Computed values

Compound, Symmetry, System, Functional, Remark, Result, experiment
VMo3Ru12, "Imm2, No. 44", -, DFT (r2SCAN), -, average DOS within approximately ±0.4 eV of the Fermi level 1.037 states/eV per atom; isotropic shear modulus μ (Hill approximation) 160.3 GPa; VRH Young's modulus 411.0 GPa; largest normal-mode wavenumber at the simulation cell's Brillouin-zone center 242.5 cm⁻¹; mixing energy relative to VRu3 and MoRu3 in the P63/mmc structure 7.588 meV atom⁻¹; Poisson's ratio (Voigt–Reuss–Hill average) 0.282, -
ScZrCoSi2, "C2/m, No. 12", -, optB88-vdW, -, average DOS within approximately ±0.4 eV of the Fermi level 0.613 states/eV per atom, -
PdAuO2, "P6_3/mmc, No. 194", "neutral point defect V(Pd), simulation box of 32 atoms", v2-sregTM, -, average DOS within approximately ±0.4 eV of the Fermi level 0.460 states/eV per atom, -
Ti2VB2, "P4/mbm, No. 127", "neutral point defect Ti(V), simulation box of 30 atoms", DFT (PBEsol), -, average DOS within approximately ±0.4 eV of the Fermi level 0.879 states/eV per atom, -
MoTiTe4, "P-6m2, No. 187", "neutral point defect V(Mo), simulation box of 24 atoms", rev-vdW-DF2, -, average DOS within approximately ±0.4 eV of the Fermi level 0.740 states/eV per atom, -
Hf3SnN2, "P6_3/mmc, No. 194", "neutral point defect V(Sn), simulation box of 36 atoms", HISS, -, average DOS within approximately ±0.4 eV of the Fermi level 0.251 states/eV per atom, -
AuAg8In3, "P3m1, No. 156", "neutral point defect In(Au), simulation box of 48 atoms", HSE12, doubtful, average DOS within approximately ±0.4 eV of the Fermi level 0.197 states/eV per atom, -
MgLaCuZn, F-43m, -, HSEsol, -, average DOS within approximately ±0.4 eV of the Fermi level 0.446 states/eV per atom, -
Au3In, "Pm-3m, No. 221", "neutral point defect V(Au), simulation box of 32 atoms", OFR2, -, average DOS within approximately ±0.4 eV of the Fermi level 0.347 states/eV per atom, -
Pt4SSe3Te4, "Pm, No. 6", -, rev-vdW-DF2, -, average DOS within approximately ±0.4 eV of the Fermi level 0.349 states/eV per atom, -
HfNbRh6, "P-6m2, No. 187", -, hybrid DFT (HSE06), -, average DOS within approximately ±0.4 eV of the Fermi level 0.618 states/eV per atom, -
bcc iron, -, -, DFT (PBEsol), -, average DOS within approximately ±0.4 eV of the Fermi level 0.932 states/eV per atom; degree of spin polarisation around EF 34.94 %; largest local magnetic moment (spin contribution) 2.089 μB, "ordered moment 2.175 μB (α, for Fe, 300 K, spin moment)"
YB6, Pm-3m, "Sn substituting for Y, 1 in 8", HISS, -, average DOS within approximately ±0.4 eV of the Fermi level 0.108 states/eV per atom, -
Zr3MoRu2Si3, "Cm, No. 8", -, vdW-DF, -, average DOS within approximately ±0.4 eV of the Fermi level 0.393 states/eV per atom, -
HfTi2Mo9, "Immm, No. 71", -, hybrid DFT (HSE06), -, average DOS within approximately ±0.4 eV of the Fermi level 0.511 states/eV per atom; mixing energy relative to TiMo3 and HfMo3 in the Immm structure 5.755 meV atom⁻¹, -
Mg4NiAu2, "R-3m, No. 166", "neutral point defect Au(Ni), simulation box of 28 atoms", DFT (r2SCAN), -, average DOS within approximately ±0.4 eV of the Fermi level 0.317 states/eV per atom, -